CO2 in Pa-3 by r²SCAN -> shear modulus 4 GPa, Young's modulus 11 GPa; vs measured: Young's modulus 13.12 GPa (solid, 80 K)
Sm$_{3}$AlO$_{6}$ in #14 by r²SCAN+rVV10 (remark: 4f moments left out) -> net magnetic moment 0.00 μB/atom
MoAlB$_{4}$(0001) surface in #191, slab: large by r²SCAN -> adsorption energy of NH3 by r2SCAN -1.00 eV
Nb$_{10}$O$_{23}$ in #2 by r²SCAN -> density 4.72 g/cm³, energy above competing phases 12 meV/atom, cohesive energy 6.78 eV/atom, states at Fermi level 0.15 per eV per atom
CaGe$_{2}$As$_{2}$ in #166 by HSE06 -> theoretical band gap 0.00 eV
Y$_{6}$Al$_{2}$N in #225 by r²SCAN -> bulk modulus 64 GPa
LiRh$_{2}$O$_{4}$ in #227 by r²SCAN -> largest atomic moment 0.28 μB, magnetisation 0.15 T, size of the spin polarisation at Fermi level 96 %, lead of parallel spins over the best other order 10.4 meV per magnetic atom
TaPd$_{3}$(001) surface in #59 by r²SCAN -> work function 4.77 eV
CsZn4(BO3)3 in P2/c by r²SCAN -> electronic permittivity by r2SCAN 2.87
Ru4Pt3 in I4/mmm, (001) surface by RPBE -> adsorption energy of H by RPBE -0.25 eV
As$_{15}$Te$_{2}$S$_{16}$Br$_{15}$ in #1 by HSE06+D3 -> theoretical band gap with spin-orbit coupling 2.10 eV, density 4.29 g/cm³, energy above competing phases 18 meV/atom
NiPtP4 in P21/c by r²SCAN+rVV10 -> density 7.20 g/cm³, energy above competing phases 27 meV/atom, cohesive energy 4.80 eV/atom